crystal & system & functional & remark & result \\
\hline
amorphous Si$_3$N$_4$ film surface with NH$_2$ and NH site densities of 4.3 and 4.3 nm⁻², respectively & reaction N-H* + MoCp2H2 → N-MoH(C5H5)2* + H2 (MoCp2H2 = bis(cyclopentadienyl)dihydridomolybdenum) at a full inhibitor layer of acetic acid (bound by AcOH + NH2* → C2H3O2* + NH3; 4.3 per nm²), less one molecule per cell,, simulation cell cross-section 1.16 nm² & ωB97M-V//r2SCAN+rVV10 & not checked against measurements; its edge-sharing tetrahedra may be unusually reactive; one patch of a glass that a learned potential made; the slab has a lower form & reaction energy (from the separated reactants to the adsorbed products) 0.71 eV; reaction energy (from the separated reactants to the separated products) 0.81 eV \\
amorphous HfO$_2$ surface with an OH density of 6.7 nm⁻² & reaction O-H* + HfCl4 → O-HfCl3* + HCl at a full inhibitor layer of 1,3-dimethylimidazol-2-ylidene (bound by IMe + H* → C5H9N2*; 0.8 per nm²), simulation cell cross-section 1.19 nm² & rev-vdW-DF2//r2SCAN+rVV10 & not checked against measurements; one patch of a glass that a learned potential made & reaction energy (from the separated reactants to the separated products) -1.10 eV \\
bare WC(0001), W-terminated & reaction [C6H5N]H* + HfCl4 → [C6H5N]HfCl3* + HCl at a full inhibitor layer of aniline (bound by aniline → C6H6N* + ½ H2; 3.4 per nm²), simulation cell cross-section 0.88 nm² & rev-vdW-DF2//r2SCAN+rVV10 & not checked against measurements; the layer has a lower form & reaction energy (from the separated reactants to the separated products) 0.71 eV \\
bare cubic TaN(100), distorted & reaction MoOCl4 → MoOCl3* + Cl*, simulation cell cross-section 1.54 nm² & RPBE//r2SCAN+rVV10 & not checked against measurements; a structure isn't fully relaxed; its electronic state is in doubt; other bonds change too; the ideal slab's distortion is peculiar to this cell & reaction energy (from the separated reactants to the adsorbed products, with the surface annealed) -5.11 eV \\
bare ruthenium(0001) & reaction HfCp2Me2 → C12H15Hf* + H* (by C-H scission; HfCp2Me2 = bis(cyclopentadienyl)dimethylhafnium) at a full inhibitor layer of trimethoxy(propyl)silane (bound by Si(nPr)(OMe)3 → SiC6H15O3* + ½ H2; 1.9 per nm²), simulation cell cross-section 1.57 nm² & optB88-vdW//r2SCAN+rVV10 & not checked against measurements; the inhibitors move aside, over an unknown barrier & reaction energy (from the separated reactants to the adsorbed products) -0.01 eV \\
clean (100) surface of TiN & reaction SiC3H9* + Cl* → SiC2H6Cl* + CH3* at a full inhibitor layer of chlorotrimethylsilane (bound by SiMe3Cl → SiC3H9* + Cl*; 2.2 per nm²), simulation cell cross-section 1.78 nm² & optB88-vdW//r2SCAN+rVV10 & r2SCAN+rVV10 missed its lab check on layers' densities and losses; the products may lie far above their lowest places & reaction energy (to the adsorbed products) 0.51 eV \\
bare copper(111) & reaction Mo(PhEt)2 → MoC8H10* + C8H10* (Mo(PhEt)2 = bis(ethylbenzene)molybdenum), simulation cell cross-section 1.48 nm² & rev-vdW-DF2//r2SCAN+rVV10 & not checked against measurements; a structure isn't fully relaxed & reaction energy (from the separated reactants to the adsorbed products, with the surface annealed) -1.11 eV \\
low-cristobalite SiO$_2$(101) carrying 4.9 single (non-geminal) silanols per nm² & reaction O-H* + Ru(tmm)(CO)3 → O-Ru(CO)3(tmm·H)* (Ru(tmm)(CO)3 = tricarbonyl(trimethylenemethane)ruthenium), simulation cell cross-section 1.63 nm² & optB88-vdW//r2SCAN+rVV10 & not checked against measurements & reaction energy (from the separated reactants to the adsorbed products) -0.83 eV \\
AlN(0001), with NH2 on three in four of the top Al atoms and NH3 on the rest, carrying the product of Mo(cht)(CO)3 → Mo(cht)(CO)2* + CO & reaction Mo(cht)(CO)2* + H2 → Mo(cht)(CO)2(H2) (which leaves the surface), 1.00 nm² cell & r2SCAN+rVV10 & not checked against measurements; the polar slab has an unscreened field & reaction energy (from the separated reactants to the separated products) 0.51 eV \\
amorphous InGaZnO4 with 6.9 OH per nm² & reaction HfCp(NMe2)3 → Hf(C5H5)(NMe2)2* + NMe2* (with further changes of bonds; HfCp(NMe2)3 = (cyclopentadienyl)tris(dimethylamido)hafnium), 1.16 nm² cell & ωB97M-V//r2SCAN+rVV10 & not checked against measurements; one patch of a glass that a learned potential made; other bonds change too; the slab has a lower form & reaction energy (from the separated reactants to the adsorbed products) -1.36 eV \\
bare NiSi(010), in the setting Pnma, whose b is the shortest axis & reaction Mo(CO)6 → MoC5O5* + CO*, 1.13 nm² cell & RPBE//r2SCAN+rVV10 & not checked against measurements; the slab has a lower form & reaction energy (from the separated reactants to the adsorbed products) -0.08 eV \\
clean (001) surface of C54-TiSi$_2$ & reaction C5H13O2Si* + H2O → C5H14O3Si + H* at a full inhibitor layer of trimethoxy(propyl)silane (bound by Si(nPr)(OMe)3 → SiC5H13O2* + CH3O*; 1.3 per nm²), simulation cell cross-section 1.57 nm² & rev-vdW-DF2//r2SCAN+rVV10 & r2SCAN+rVV10 missed its lab check on layers' densities and losses; other bonds change too; the slab has a lower form & reaction energy (from the separated reactants to the adsorbed products) -0.72 eV; reaction energy (from the separated reactants to the separated products) 0.80 eV; desorption energy of the gaseous product 1.51 eV \\
bare tungsten(110) & reaction MoF6 → MoF5* + F* at a full inhibitor layer of butanal (bound by butanal → C4H7O* + ½ H2; 4.0 per nm²), simulation cell cross-section 1.48 nm² & optB88-vdW//r2SCAN+rVV10 & not checked against measurements & reaction energy (from the separated reactants to the adsorbed products) -1.39 eV \\
amorphous MoO$_3$ surface bearing 4.1 OH groups per square nanometer, a model of the native oxide on Mo metal & reaction Hf(NMe2)4 → Hf(NMe2)3* + NMe2* (Hf(NMe2)4 = tetrakis(dimethylamido)hafnium) at a full inhibitor layer of 3-hexyne (bound by hexyne + H* → C6H11*; 2.7 per nm²), less one molecule per cell,, simulation cell cross-section 1.46 nm² & rev-vdW-DF2//r2SCAN+rVV10 & not checked against measurements; a surface atom is drawn up, over an unknown barrier; one patch of a glass that a learned potential made & reaction energy (from the separated reactants to the adsorbed products) -1.45 eV \\
bare cobalt(0001) & reaction RuCp2 → Ru(C5H5)* + C5H5* (RuCp2 = bis(cyclopentadienyl)ruthenium), simulation cell cross-section 0.84 nm² & optB88-vdW//r2SCAN+rVV10 & not checked against measurements & reaction energy (from the separated reactants to the adsorbed products) -1.93 eV \\
bare molybdenum(110) & reaction Ru(acac)2(CO)2 → Ru(acac)(CO)2* + acac* (Ru(acac)2(CO)2 = bis(acetylacetonato)dicarbonylruthenium), simulation cell cross-section 1.54 nm² & optB88-vdW//r2SCAN+rVV10 & not checked against measurements; a structure isn't fully relaxed & reaction energy (from the separated reactants to the adsorbed products) -5.52 eV \\
amorphous Al$_2$O$_3$ surface with an OH density of 7.2 nm⁻² & reaction C10H23OSi* + H2 → C10H24OSi + H* at a full inhibitor layer of (dimethylamino)dimethyl(octyl)silane (bound by SiMe2(nOct)(NMe2) + H* → SiC10H23* + C2H7N; 2.7 per nm²), simulation cell cross-section 1.11 nm² & optB88-vdW//r2SCAN+rVV10 & r2SCAN+rVV10 missed its lab check on layers' densities and losses; one patch of a glass that a learned potential made; the slab has a lower form & reaction energy (from the separated reactants to the adsorbed products) 1.58 eV; reaction energy (from the separated reactants to the separated products) 3.04 eV; desorption energy of the gaseous product 1.46 eV \\
OH-terminated wz-CoO(0001), 5.7 bridge-bonded OH per nm², a model for cobalt's native oxide & reaction Ru(tmm)(CO)3 → Ru(tmm)(CO)2* + CO (Ru(tmm)(CO)3 = tricarbonyl(trimethylenemethane)ruthenium) at a full inhibitor layer of butylphosphonic acid (bound by BuPO3H2 → PC4H10O3* + H*; 2.8 per nm²), less one molecule per cell,, simulation cell cross-section 1.40 nm² & optB88-vdW//r2SCAN+rVV10 & not checked against measurements; a product has no bond to the surface, and might desorb; this method nearly closes the oxide's gap & reaction energy (from the separated reactants to the adsorbed products) -0.33 eV \\
O-Mo(CO)3(cht·H)*-decorated amorphous TiO2 (4.1 OH per nm²), made by O-H* + Mo(cht)(CO)3 → O-Mo(CO)3(cht·H)* & reaction Mo(CO)3(cht·H)* + H2 → MoH(CO)3(cht·H)* + H* (with that H on an atom that held the fragment), lateral cell area: 1.46 nm² & rev-vdW-DF2//r2SCAN+rVV10 & not checked against measurements; one patch of a glass that a learned potential made & reaction energy (from the separated reactants to the adsorbed products) 0.23 eV \\
amorphous WO3 with 4.1 OH per nm² (a model of tungsten's native oxide) & reaction O-H* + MoCl5 → O-MoCl4* + HCl at a full inhibitor layer of trimethoxy(propyl)silane (bound by Si(nPr)(OMe)3 + H* → SiC5H13O2* + CH4O; 2.0 per nm²), 1.46 nm² cell & r2SCAN+rVV10 & not checked against measurements; a surface atom is drawn up, over an unknown barrier; one patch of a glass that a learned potential made & reaction energy (from the separated reactants to the adsorbed products) -0.45 eV; reaction energy (from the separated reactants to the separated products) 0.23 eV \\
bare β-Mo2N(001) & reaction SiMe3(NMe2) → C5H14NSi* + H* (by C-H scission, on the surface's metal atoms; SiMe3(NMe2) = (dimethylamino)trimethylsilane), simulation cell cross-section 1.44 nm² & rev-vdW-DF2//r2SCAN+rVV10 & not checked against measurements; its electronic state is in doubt; r2SCAN+rVV10's magnetism here may be an artefact; the slab has a lower form & reaction energy (from the separated reactants to the adsorbed products) -1.79 eV \\
Si(100)-(2×1), with one OH and one H on each dimer, and every OH on the same side of the row & reaction Si-H* + MoCl5 → Si-Cl* + MoHCl4, 1.18 nm² cell & r2SCAN+rVV10 & not checked against measurements & reaction energy (from the separated reactants to the adsorbed products) -0.79 eV; reaction energy (from the separated reactants to the separated products) -0.19 eV; desorption energy of the gaseous product 0.60 eV \\
hydroxylated monoclinic ZrO2(-111), with 4.5 bridging OH per nm², carrying the product of O-H* + Ru(EtCp)(dmpd) → O-Ru(EtCp)* + Hdmpd & reaction Ru(EtCp)* + H2 → RuH* + EtCpH, simulation cell cross-section 1.33 nm² & ωB97M-V//r2SCAN+rVV10 & not checked against measurements & reaction energy (from the separated reactants to the separated products) 2.96 eV \\